1. orthorhombic Sr₂CuF₆ (Cmce), T = 300 K: r2SCAN phonon thermal conductivity (κph) 2.5 W/mK, isotope-pure lattice thermal conductivity (LTC) 2.5 W/mK, phonon thermal conductivity for a grain size of 100 nm 2.0 W/mK, phonon thermal diffusivity 1.0 mm²/s, volumetric heat capacity at constant volume 2.46 MJ/(m³ K), heat-capacity-weighted anharmonic phonon linewidth as a percentage of frequency 5.0
2. orthorhombic KSrNb₂O₆F (Immm), n-type conduction: r2SCAN + SOC maximum PF/τ at 300 K 9.9 ×10¹⁰ W/(m K² s), maximum PF/τ at 600 K 20 ×10¹⁰ W/(m K² s), maximum PF/τ at 900 K 29 ×10¹⁰ W/(m K² s)
3. triclinic ZnInGaTeSe₃ (P1), p-type transport: r2SCAN + SOC (S²σ/τ)_max at T = 300 K subject to abs(S) ≥ 100 μV/K 5.8 ×10¹⁰ W/(m K² s)
4. orthorhombic BaCrF₅ (P2₁2₁2₁): r2SCAN+U and HSE06 (remark: signs depend on the cell's orientation) piezoelectric matrix element e14 (stress-charge form) 0.10 C/m2, piezoelectric matrix element e25 (stress-charge form) 0.00 C/m2, piezoelectric matrix element e36 (stress-charge form) 0.09 C/m2
5. Hg2GeSiAs4 (I-4), at 600 K: r2SCAN+rVV10 cubic anharmonic force as a percentage of the harmonic force at classical thermal displacements 27, 100 × τ_4ph⁻¹/τ_total⁻¹ for heat-carrying modes 45, wave-like tunneling share of κL in percent 26
6. monoclinic Cu₂CdSiSeS₃ (Cm): r2SCAN wavenumber shift per unit pressure of the highest-lying mode 8.0 cm-1/GPa, Grüneisen parameter γi of the highest-wavenumber mode 1.25, γ_min for phonon modes with ω ≥ 50 cm-1 -1.9, bulk modulus B 77 GPa
7. BaNi2Ge (Pmmn): r2SCAN wavenumber shift per unit pressure of the highest-lying mode 6.0 cm-1/GPa, Grüneisen parameter γi of the highest-wavenumber mode 1.34, γ_min for phonon modes with ω ≥ 50 cm-1 0.5, bulk modulus B 64 GPa
8. ZrP2S6 (Fdd2): r2SCAN refractive index na (E ∥ a) 2.017, index of refraction for b-polarized light 2.202, refractive index nc (E ∥ c) 2.436
9. orthorhombic MgAl₂S₄ (Pnma): r2SCAN largest phonon frequency in the Brillouin zone 540 cm^-1, ωLO,max at Γ 540 cm^-1, phonon band center 269 cm^-1, first-moment Debye temperature 516 K, maximum phonon gap width Δω_max 0 cm^-1, energy of zero-point lattice vibrations 50.0 meV per atom
10. skutterudite RhAs₃: r2SCAN + SOC (remark: The undoped crystal's own electrons and holes change the coefficient by 10 μV/K or more up to 10¹⁸ per cm³ at 300 K, up to 10¹⁹ at 600 K and up to 10¹⁹ at 900 K, and the second set's often at heavier doping and lower temperature too. Those values hang on the gap, and on giving electrons and holes the same relaxation time. r2SCAN can close a real gap. HSE06 gives these bands a gap of 0.04 eV) thermopower S (undoped, T = 300 K) 29 μV K⁻¹, thermopower S (undoped, T = 600 K) 31 μV K⁻¹, thermopower S (undoped, T = 900 K) 31 μV K⁻¹
11. tetragonal AlVSbO₆ (P4₂nm): r2SCAN+U and HSE06 (remark: signs depend on the cell's orientation) piezoelectric coefficient d15 -1.3 pC/N, piezoelectric coefficient d31 -0.2 pC/N, piezoelectric coefficient d33 0.7 pC/N
12. trigonal AgNiCrF₆ (P3̄1c): r2SCAN+U (remark: without LO-TO splitting) highest Γ-point phonon frequency 581 cm^-1
13. monoclinic MgZnGe₂O₆ (C2/c): r2SCAN first moment of the normalized magnesium partial phonon density of states 328 cm^-1, first moment of the normalized zinc partial phonon density of states 167 cm^-1, first moment of the normalized germanium partial phonon density of states 299 cm^-1, first moment of the normalized oxygen partial phonon density of states 483 cm^-1
14. tetragonal ThGa₂ (I4₁/amd), n-type conduction: r2SCAN + SOC (remark: The undoped crystal's own electrons and holes change the coefficient by 10 μV/K or more up to 10²⁰ per cm³ at 300 K, up to 10²¹ at 600 K and up to 10²¹ at 900 K, and the second set's often at heavier doping and lower temperature too. Those values, of which some even have their sign reversed, hang on the overlap, and on giving electrons and holes the same relaxation time. r2SCAN can close a real gap. HSE06 gives these bands no gap) maximum PF/τ at 300 K 65 ×10¹⁰ W/(m K² s), maximum PF/τ at 600 K 94 ×10¹⁰ W/(m K² s), maximum PF/τ at 900 K 70 ×10¹⁰ W/(m K² s)
15. orthorhombic Zn(OH)F (Pnma), n-type conduction: HSE06 + SOC thermopower S with 1e+18 carriers/cm³ at 600 K -470 μV K⁻¹, thermopower S with 1e+19 carriers/cm³ at 600 K -275 μV K⁻¹, thermopower S with 1e+20 carriers/cm³ at 600 K -107 μV K⁻¹
16. Zn2P2S6 (R-3): r2SCAN+rVV10 and r2SCAN centre of the most intense infrared absorption band 563 cm^-1, IIR of the strongest band 2030 km/mol, ΣI_IR 3464 km/mol, maximum polar LO phonon wavenumber 598 cm^-1